Computed values

formula, case, method, remark, initial-state ΔBE(O 1s) vs. the O mean in the defect-free film [eV], initial-state ΔBE(O 1s) vs. the same atom without the defect [eV]
amorphous InGaZnO₄ generated with a cooling rate of 3 K/ps, "O atom (bonded to 1 In, 1 Ga and 1 Zn; 2.89 Å from the defect) at an O vacancy (charge +2; the missing O was bonded to 1 In, 1 Ga and 2 Zn; nearest metals Zn at 2.2 Å, In at 2.5 Å, Ga at 2.7 Å, Zn at 3.0 Å and In at 3.5 Å)", DFT (r2SCAN), "not checked against measurements; a learned potential made the glass; includes a lasting rearrangement of the glass; without the cell's charged background, about 0.2 eV higher per unit of positive charge; with the core hole its sign may differ", -0.18, 0.11